With HSE06 on r2SCAN geometries, we obtain for an O atom (bonded to 2 In and 2 Zn; 2.59 Å from the defect) at an O vacancy (charge 0; the missing O was bonded to 1 In and 3 Zn; nearest metals Zn at 1.6 Å, In at 1.6 Å, Zn at 2.3 Å, Zn at 3.0 Å and Zn at 3.1 Å) in low-density amorphous InGaZnO4 (4.75 g/cm³) (remark: such values missed their lab check; a learned potential made the glass; includes a lasting rearrangement of the glass) an electric quadrupole coupling constant C_Q of the O-17 nucleus of 1.31 MHz.

Calculations on a top Al atom (originally bonded to 3 O) carrying 3 acnac (the surface has 3 H on its O atoms; acnac = 4-iminopent-2-en-2-olate) on bare amorphous Al2O3 (1.11 nm² cell) with r2SCAN+rVV10 (remark: a state may be metastable; crowded by its periodic images; one patch of a glass that a learned potential made) yield a Bader charge q of the aluminum atom of 2.59 e, a total Bader charge of the ligands of -2.60 e, a displacement of the Al atom away from the surface of 1.92 angstrom, a bond length from the Al atom to its nearest bonded surface atom of 1.89 angstrom and a residual coordination number of the Al atom to the surface of 1.

With B3LYP-D4/C-PCM, we obtain for the first intermediate along the pathway for aqueous Si–O cleavage by HF in SiO2 modeled as the SiF3-OSiH3 cluster (3 further explicit waters, etchant at 1 mol/L, associative path; at this point: adduct) a Si–O(leaving group) distance of 1.663 angstrom.

Calculations on the reaction Si3H8(g) + H* → SiH3* + Si2H6(g) (exchange with a surface group; the molecule's Si atom gives one of its own H atoms to the leaving group, and takes the surface's) at a surface Si atom on H/Si(001)-(2×1) (2.36 nm² cell) with ωB97M-V//r2SCAN+rVV10 with a CCSD(T) cluster correction (remark: not checked against measurements) yield an activation energy from the adsorbed state of 2.02 eV, a transition-state energy relative to the separated reactants of 1.43 eV, a reverse activation energy from the adsorbed products of 2.07 eV and a max(Ej − Ei) over all states i and later states j of the reaction path, including the desorbed state of 2.02 eV.

With HSE06 ΔSCF on r2SCAN+rVV10 geometries, we obtain for a C atom (in C2H6N; bonded to 3 H and N; one of 2 alike) of the adsorbed product of the step SiMe3(NMe2) → SiMe3* + NMe2* on beta-Si3N4 (0001) (clean surface) (coverage 0.67 per nm²) (remark: not checked against measurements; the surface is metastable, as it has a lower form; the product may have lower forms) a C 1s core-electron binding energy (CEBE) relative to that of C with 3 H and one N as bonded neighbours in the free Me3SiNMe2 molecule of -0.39 eV.

Calculations on the gas-phase reaction MoH2Cp2 + Si(OSiH3)3 → MoHCp2 + SiH(OSiH3)3 (second reactant: a molecular model of an E′ centre, which is a threefold Si with an unpaired electron; surface modeled: silica) with ωB97M-V//ωB97X-D3(BJ) (remark: not checked against measurements) yield an enthalpy of reaction at 298 K of -139.3 kJ mol⁻¹, a ΔGr at 1 bar and 100 °C of -133.4 kJ mol⁻¹, a ΔGr at 1 bar and 200 °C of -132.3 kJ mol⁻¹, a ΔGr at 1 bar and 300 °C of -131.3 kJ mol⁻¹ and a ΔGr at 1 bar and 400 °C of -130.3 kJ mol⁻¹.

Calculations on the reaction Al(acac)(CH3)2* → Al(acac)(CH3)* + CH3* on Rh(111) (acac: acetylacetonate) with harmonic transition-state theory on rev-vdW-DF2 (remark: this method missed its lab check on barriers; a bond is so stretched that an adsorbate may be little more than its pieces) yield a log10(kf/s⁻¹) at 200 °C of 12.7, a log10(kf/s⁻¹) at 300 °C of 12.8 and a log10(kf/s⁻¹) at 400 °C of 12.8.

Calculations on polar orthorhombic (Pca21) ZrO2 with Ca on 3.12% of the cation sites, compensating vacancies on 1.56% of the O sites and uncompensated vacancies on 1.56% of the O sites (stress-free, one quasi-random Zr31CaO62 cell) with PBEsol (remark: not checked against measurements) yield a cell parameter a of 5.254 angstrom, a b lattice parameter of 5.051 angstrom and a lattice constant c of 5.084 angstrom.

With HSE06 on r2SCAN geometries, we obtain for an O atom (bonded to 2 In and 1 Ga; to 3 In and 1 Ga without the defect; 2.87 Å from the defect) at an O vacancy holding one H (charge -1; as H on metal; the missing O was bonded to 1 In and 2 Ga; nearest metals In at 1.5 Å, Ga at 1.7 Å, Ga at 2.7 Å, Ga at 3.5 Å and In at 3.7 Å) in indium gallium oxide (amorphous, 1 In per 1 Ga) (remark: such values missed their lab check; a learned potential made the glass; metals trap two of the electrons, and in HSE06 such forms are almost never as stable as charge +1) an electric quadrupole coupling constant C_Q of the O-17 nucleus of 4.40 MHz.

Calculations on a boron interstitial defect in diamond-cubic Ge (in the lowest form on its migration path) with PBEsol (remark: a rival form or path lies close; the same calculation in r2SCAN missed its lab check) yield a defect relaxation volume in charge state +1 at EF = E_VBM of 17.9 Å3 and a ΔV_rel (q = +1, EF = EC) of 25.0 Å3.

Calculations on an O vacancy holding two H in amorphous In-Zn oxide (In:Zn = 1:5) (mean over sites) with HSE06 (remark: a learned potential made the glass; not checked against measurements; the RPA puts such levels lower in energy) yield a (0/+2) transition level below the conduction band of -0.54 eV and a depth of the ε(+2/0) transition level below the CBM, after any downhill hop at each charge of -0.57 eV.

With rev-vdW-DF2, we obtain for an adsorbed layer of CH3 on Si-terminated CoSi2(111) (1.12 nm² cell) (remark: the surface itself rearranges; lies above a mixture of thinner and denser layers in rev-vdW-DF2; the thin slab's top layer has slid) a Φ at 5.4 adsorbates per nm² of 4.23 eV and an average QTAIM (Bader) charge per adsorbate at 5.4 nm⁻² of -0.65 e.

Calculations on tricarbonyl(2,3-dimethylbutadiene)ruthenium adsorbed on a full inhibitor layer of acetic acid (bound by AcOH → C2H3O2* + ½ H2; 5.6 per nm²) on clean TiN(100) (1.78 nm² cell, gas at 10 Pa) with transition-state theory on optB88-vdW//r2SCAN+rVV10 (remark: not checked against measurements; its electronic state is in doubt; with estimated vibrations) yield a log10 of the equilibrium site occupancy (fraction of sites) by the intact molecule at 250 °C, neglecting reactions of -10.1.

Calculations on an N dangling bond (backed by two Si) near the interface of Si3N4 on the polar faces of Al0.25Ga0.75N (3.3 Å into the amorphous Si3N4 from interface 2, the N face, (000-1), of Al0.25Ga0.75N against Si3N4, total charge 0, reaction: N• + H2 → N-H + H) with HSE06 (remark: one path at one site in one model; the released atom ends up bonded, not free; an end point may not be fully relaxed; not checked against measurements) yield an E(separated products) − E(separated reactants) of 0.12 eV.

Calculations on H trapped at a vacancy of V in V2N [P-31m] (H next to 5 V and 2 N, including the vacancy's formation, H taken from H2 gas, removed V referred to the pure element) with r2SCAN+rVV10 on rescaled r2SCAN geometries (remark: not checked against measurements) yield a solution energy E_sol excluding zero-point energy of 2.55 eV and a ΔE_sol (with r2SCAN ZPE correction) of 2.60 eV.

With r2SCAN+rVV10, we obtain for CH on N's site in free-standing monolayer h-BN a charge state with the lowest formation energy at midgap EF of 0.00 e.

Calculations on CoCp(CO)2 adsorbed on bare RuAl(110) (coverage 1.00 per nm², intact) with r2SCAN+rVV10 yield a largest C-C bond length change, adsorbed minus free molecule of 0.018 angstrom.

With r2SCAN+rVV10, we obtain for a surface Mo atom (bonded to O and 10 Mo, and to O and C of the adsorbate; 1.1 Å below the adsorbate-free surface's top heavy atom) beside intact adsorbed MeCHO on Mo(110) slab with a p(2×1) array of O adatoms in threefold-coordinated hollows (½ monolayer) (coverage 0.89 per nm²) a Mo–O bond length of 2.09 angstrom, a shortest Mo–Mo bond of 2.59 angstrom, a longest Mo-Mo bond distance of 3.20 angstrom, an interatomic distance of the Mo-O bond (substrate to adsorbate) of 2.06 angstrom and an interatomic distance of the Mo-C bond (substrate to adsorbate) of 2.36 angstrom.

Calculations on an O atom (bonded to 1 In, 1 Ga and 2 Zn; 3.65 Å from the defect) at interstitial H (charge +1; as a hydroxyl; nearest metals Zn at 2.5 Å, Zn at 2.7 Å, Ga at 2.8 Å, In at 2.8 Å and In at 2.9 Å) in a-In–Ga–Zn–O with cation ratio In:Ga:Zn = 2:2:1 with r2SCAN (remark: not checked against measurements; a learned potential made the glass; without the cell's charged background, about 0.2 eV higher per unit of positive charge; with the core hole its sign may differ) yield an initial-state contribution to the O 1s binding energy shift from the average over O atoms in the defect-free film of 0.18 eV and an initial-state O 1s core-level binding energy shift relative to the same atom in the defect-free structure of 0.06 eV.

With PBEsol + Boltzmann transport with a constant relaxation time, we obtain for La2RhIn8 [P4/mmm] (r2SCAN structure) (remark: the same calculation in r2SCAN missed its lab check on Hall coefficients for a constant mean free path; so anisotropic that a polycrystal's value can lie far from the mean) an ordinary RH at 295 K (H ∥ a, low-field limit, negative if electron-like) of -1.99 ×10⁻¹⁰ m³/C, an ordinary weak-field Hall coefficient at 295 K with the field along the c axis (negative for electron-like carriers) of -4.70 ×10⁻¹⁰ m³/C and an ordinary Hall effect (OHE) coefficient averaged over orientations at 295 K (weak field, negative for electrons) of -2.89 ×10⁻¹⁰ m³/C.

Calculations on single Ni atom on freestanding 1H-WS2 monolayer with two adjacent S vacancies in the top S layer with r2SCAN+rVV10 (remark: this method missed its lab check) yield a binding energy at the most stable site, relative to the free atom (positive = bound) of 4.28 eV, an energy at the penetration transition state, referenced to the free atom of -0.58 eV, a formation energy at the most stable site, referenced to bulk Ni of 0.57 eV, a relative energy of the pass-through transition state (zero: Ni atom in its bulk) of 4.27 eV, a lowest-energy-site energy with respect to an adatom on the pristine monolayer of -1.28 eV and an energy relative to an adatom on the pristine sheet at the transition state for passing through of 2.41 eV.

With PBEsol on r2SCAN geometries, we obtain for an Na atom inserted into amorphous AlN (Fermi level at mid-gap) (remark: not checked against measurements; a learned potential made the glass) an energetically favoured charge state of 1 e.

With r2SCAN, we obtain for F bound to the Ti vacancy in tetragonal Al3Ti [I4/mmm] (F next to 3 Al, including the vacancy's formation, F taken from HF with release of H2, removed Ti referred to the pure element) (remark: not checked against measurements) a solution energy E_sol excluding zero-point energy of 2.51 eV and a zero-point-corrected energy of solution ΔE_sol of 2.44 eV.

With r2SCAN+rVV10, we obtain for Ti-site-substituted CaTiO3 in the perovskite structure (2 Hf per 8 f.u.) (one quasi-random cell, stress-free, space group P21) (remark: not checked against measurements) a calculated energy gap of 2.9 eV.

With PBEsol, we obtain for Hf-doped wurtzite GaN with Hf on 6.25% of cation sites and charge-compensating vacancies on 2.08% of cation sites (stress-free, one quasi-random Ga44Hf3N48 cell) (remark: not checked against measurements) a cell parameter a of 3.210 angstrom and a lattice constant c of 5.199 angstrom.

With PW6B95-D3(BJ)//ωB97X-D3(BJ), we obtain for the reactant complex of the gas-phase ligand exchange WF6 + AlH3 → WHF5 + AlH2F (singlet) (remark: not checked against measurements) a H_rel (298 K, separated reactants as zero) of -19.3 kJ mol⁻¹.

With one-shot HSE06 on r2SCAN+rVV10 orbitals and geometries, we obtain for a vacuum-separated HfO2 (110) slab containing 8 cation planes and constructed from the non-centrosymmetric orthorhombic structure (space group Pca2_1) (polar axis c, with 1 × (O added as a peroxide) on each face per 36 Å² cell) (remark: not checked against measurements; the k-mesh can miss a band edge) an ionization energy of the surface with the higher vacuum level of 7.74 eV, an IP (surface with the lower vacuum level) of 5.91 eV, an electron affinity referenced to the higher of the slab's two vacuum levels of 3.53 eV, an EA (lower-vacuum-level face) of 1.70 eV and a calculated energy gap (counting any surface states) of 4.2 eV.

Calculations on an In atom (bonded to 5 O; 3.27 Å from the defect) at interstitial H (charge -1; as H on metal; nearest metals In at 2.0 Å, In at 2.0 Å, In at 2.5 Å, In at 3.0 Å and Zn at 3.1 Å) in a-In–Ga–Zn–O with cation ratio In:Ga:Zn = 10:1:1 with r2SCAN (remark: not checked against measurements; a learned potential made the glass; usually not the lowest form at this charge; without the cell's charged background, about 0.2 eV higher per unit of positive charge; with the core hole its sign may differ) yield an initial-state contribution to the In 1s binding energy shift from the average over In atoms in the defect-free film of 0.29 eV and an initial-state In 1s core-level binding energy shift relative to the same atom in the defect-free structure of -0.06 eV.

With LAK on r2SCAN geometries, we obtain for a Zn atom (bonded to 4 O; 3.94 Å from the defect) at an O vacancy holding one H (charge -1; as H on metal; the missing O was bonded to 1 In, 1 Ga and 1 Zn; nearest metals Ga at 2.0 Å, In at 2.1 Å, Zn at 2.4 Å, In at 3.2 Å and Zn at 3.5 Å) in amorphous In-Ga-Zn oxide (In:Ga:Zn = 1:1:4) (remark: such values missed their lab check; a learned potential made the glass; it may ionize in a larger cell; metals trap two of the electrons, and in HSE06 such forms are almost never as stable as charge +1; the sign means little, as η is near 1) a C_Q (e²qQ/h) of ⁶⁷Zn of -14.7 MHz.

With RPBE ΔSCF on r2SCAN+rVV10 geometries, we obtain for a C atom (in C4H13NSi2; bonded to 3 H and Si; one of 4 alike) of reacted SiMe3(NHSiMe3) (split into C4H13NSi2 (on Ir) and 2 × CH3 (on Ir)) on adsorbate-free Ir(111) (coverage 0.98 per nm²) (remark: its lab check passed, but had no case like this; other products may be lower; a charge-transfer final state, so the main line may lie higher) a C 1s binding energy (referenced to the Fermi level, calibrated to one measured line) of 284.08 eV.

With PBEsol on r2SCAN geometries, we obtain for vacancy-mediated migration of copper in cubic ScAl3 [Pm-3m] (on Al's site, paired with a vacancy of Al) (remark: the same calculation in r2SCAN missed its lab check) a Q at fixed vacancy concentration of 1.19 eV.

With HSE06 ΔSCF on r2SCAN+rVV10 geometries, we obtain for a Si atom (in C6H15O3Si; bonded to 3 O, and to O of the surface) of the adsorbed product of the step O-H* + Si(OEt)4 → O-Si(OEt)3* + EtOH on (101) surface of α-cristobalite SiO2 with a single-silanol density of 4.9 nm⁻² (coverage 0.61 per nm²) (remark: not checked against measurements; the product may have lower forms) a core-level Si 2p3/2 binding-energy shift (relative to Si bonded to 4 O in gaseous Si(OEt)4) of 0.77 eV.